Calculated properties

At the r2SCAN meta-GGA level, tetragonal Ba₃Ru₂O₇ (I4/mmm) (using the Sr₃Ru₂O₇ cell parameters) shows a density of states within about 0.4 eV of the Fermi level of 0.241 states/eV per atom, a spin polarisation near the Fermi level of -59.65 % and a largest spin moment on one atom of 1.443 μB. According to PBE+D3(BJ), hexagonal SbNbS₄ (P6̄m2) has a density of states within about 0.2 eV of the Fermi level of 0.665 states/eV per atom.